{"formula": "ordered Mo₀.₂₅W₀.₇₅Se₂", "case": "2D slab", "xc": "LDA", "remark": "doubtful: it includes the strain energy of another functional's geometry", "mixing energy relative to isostructural MoSe₂ and WSe₂ sheets [meV/atom]": -1.226}
{"formula": "GeAsSe", "sg": "Pnna", "case": "2D slab, 1L nanosheet", "xc": "revPBE+D3(BJ)", "IP [eV]": 5.55}
{"formula": "ordered CoGe₀.₂₅Si₀.₇₅", "sg": "R3", "case": "neutral Co-site vacancy (V_{Co}) (next to 6 Co, 1 Ge and 6 Si), relative to the pure elements, supercell of 32 atoms", "xc": "GGA-PBE", "ΔE_f [eV]": 1.33}
{"formula": "In3Al2P5", "sg": "R3m", "case": "(11-20) surface, 6.1 Å film", "xc": "AM05", "conduction band minimum below the vacuum level [eV]": 4.61}
{"formula": "stishovite (SiO₂)", "sg": "P4₂/mnm", "case": "neutral Si-site vacancy (V_{Si}), 48-atom cell, O-rich growth conditions", "xc": "GGA-PBEsol", "ΔE_f [eV]": 6.00}
{"formula": "B1 NaI(110) slab", "case": "9.0 Å thick film", "xc": "GGA-PBE", "conduction band minimum below the vacuum level [eV]": 2.38, "lab value": "NaI (Fm-3m): electron affinity 1.5 eV"}
{"formula": "NaSb (sodium antimonide)", "sg": "P2₁/c", "case": "(001)-oriented surface, 16.4 Å thick film", "xc": "r²SCAN", "IP [eV]": 3.52}
{"formula": "B2 ScAl", "sg": "Pm-3m", "xc": "GGA-PBEsol", "atomic volume [Å³ per atom]": 18.7}
{"formula": "PtCuAl₄ intermetallic", "sg": "I422", "case": "(100)-oriented surface, 12.2 Å thick film", "xc": "WC", "D(E) averaged from about 0.2 eV below to about 0.2 eV above E_F [states/eV per atom]": 0.415}
{"formula": "Zn₂Ga₃AlO₈ (zinc gallium aluminum oxide)", "sg": "R3̄m", "case": "neutral Zn-site vacancy (V_{Zn}), relative to the pure elements, supercell of 28 atoms", "xc": "GGA-PBEsol", "ΔE_f [eV]": 6.48}
{"formula": "fcc Cu", "xc": "GGA-PBEsol", "unit-cell parameter a [Å]": 3.567, "density ρ [g/cm³]": 9.299, "average distance from each atom to its closest neighbor [Å]": 2.522, "average distance between Cu and its 12 nearest neighbours [Å]": 2.522, "lab value": "a = 3.61 Å (fcc, 298 K), density 8.93 g/cm³ (wire)"}
{"formula": "Hf₃Si₃P₈", "sg": "C2", "case": "neutral P-site vacancy (V_{P}) (site 4 of 4), periodic cell with 28 atoms", "xc": "r²SCAN", "calculated E_gap (HOMO-LUMO) [eV]": 0.000}
{"formula": "CeLaB₄C₄", "sg": "P4/m", "xc": "GGA-PBE", "density ρ [g/cm³]": 5.471, "average distance from each atom to its closest neighbor [Å]": 1.787, "unit-cell parameter a [Å]": 5.390, "lattice constant c [Å]": 3.869, "average distance between Ce and its 16 nearest neighbours [Å]": 2.814, "average distance between La and its 16 nearest neighbours [Å]": 2.832}
{"formula": "SnSi₁₃ (tin silicide)", "sg": "R3", "case": "Si-site B (B_{Si}) (site 4 of 5), 1-in-26 replacement", "xc": "GGA-PBEsol", "substitutional energy [eV]": 0.76}
{"formula": "TiTaSi₂ (titanium tantalum silicide)", "sg": "P6̄m2", "case": "Ta-site Nb (Nb_{Ta}), 1-in-9 replacement", "xc": "r²SCAN", "remark": "doubtful", "substitutional energy [eV]": -0.10}
{"formula": "TiSiC₂(112̄0) slab", "sg": "P3m1", "case": "8.1 Å thick film", "xc": "HSE", "conduction band minimum below the vacuum level [eV]": 2.90}
{"formula": "AlBN2", "sg": "P3m1", "case": "Ge substituting for Al, 1 in 9", "xc": "LDA", "remark": "doubtful: it includes the strain energy of another functional's geometry", "substitutional energy [eV]": 5.02}
{"formula": "ordered Cd₀.₇₅Zn₀.₂₅S", "sg": "P4̄2m", "case": "neutral S-site vacancy (V_{S}), -0.5% biaxial (001) strain, 32-atom supercell, elemental reference states", "xc": "PET-OMat-S (machine-learned potential)", "ΔE_f [eV]": 2.31}
{"formula": "TiO₂ (titanium oxide)", "sg": "Pnma", "case": "(001)-oriented surface, 4.5 Å thick film", "xc": "GGA-PBE", "conduction band minimum below the vacuum level [eV]": 4.21, "lab value": "TiO2 (rutile, P42/mnm): electron affinity 4 eV"}
{"formula": "InBNP", "sg": "P3m1", "xc": "r²SCAN", "atomic volume [Å³ per atom]": 13.9}
{"formula": "Zn2STe", "sg": "P3m1", "case": "(11-20) surface, 6.1 Å film", "xc": "HSE06@PBE", "calculated E_g (direct) [eV]": 3.071}
{"formula": "InGaZnO₄ (indium gallium zinc oxide)", "sg": "R3m", "case": "(112̄0)-oriented surface, 4.9 Å thick film", "xc": "r²SCAN", "remark": "doubtful: the cells may differ in a second way, such as a distortion that only some of them made, so their differences needn't come from the stated change", "conduction band minimum below the vacuum level [eV]": 4.38}
{"formula": "Nb₂C (niobium carbide)", "sg": "Pnma", "case": "(100)-oriented surface, 5.4 Å thick film", "xc": "GGA-PBEsol", "E_surf [J/m2]": 3.41}
{"formula": "Li₄AuCuSb₂ (lithium gold copper antimonide)", "sg": "R3m", "xc": "optB88-vdW", "remark": "doubtful: so small a gap may close between the k-points", "calculated band gap [eV]": 0.02}
{"formula": "zinc-blende AlAs", "xc": "GGA-PBE", "unit-cell parameter a [Å]": 5.733, "lab value": "a = 5.66 Å (zincblende, 291 K)"}
{"formula": "TlPb intermetallic", "sg": "R3̄m", "case": "(112̄0)-oriented surface, 8.6 Å thick film", "xc": "AM05", "remark": "doubtful: it includes the strain energy of another functional's geometry", "E_surf [J/m2]": 0.40}
{"formula": "MgAl intermetallic", "sg": "P2/m", "case": "(001)-oriented surface, 22.7 Å thick film", "xc": "MACE-MPA-0 (machine-learned potential)", "E_surf [J/m2]": 0.58}
{"formula": "Ba₂RuNbO₆ (barium ruthenium niobium oxide)", "sg": "P4/mmm", "case": "O-site N (N_{O}) (next to 2 Nb), N doping level: 16.7%", "xc": "WC", "remark": "doubtful", "total spin magnetic moment of the cell [μB]": 1.289, "maximum spin magnetic moment on a single atom [μB]": 0.783}
{"formula": "HfSnSe₄ (hafnium tin selenide)", "sg": "P2/m", "case": "2D slab, 1L nanosheet", "xc": "r²SCAN+D3(BJ)", "energy of cleavage [J/m2]": 0.30}
{"formula": "GaNbO₄ (gallium niobium oxide)", "sg": "C2/m", "xc": "MACE-MPA-0 (machine-learned potential)", "enthalpy of formation [eV atom⁻¹]": -2.45}
{"formula": "MgCdZn₃Se₅ (magnesium cadmium zinc selenide)", "sg": "R3m", "case": "(112̄0)-oriented surface, 8.2 Å thick film", "xc": "WC", "IP [eV]": 5.83}
{"formula": "ordered RuGe₀.₂₅Si₀.₇₅", "sg": "R3", "case": "neutral Ru-site vacancy (V_{Ru}) (next to 1 Ge, 6 Ru and 6 Si), relative to the pure elements, supercell of 32 atoms", "xc": "GGA-PBE", "remark": "doubtful: it includes the strain energy of another functional's geometry", "ΔE_f [eV]": 1.29}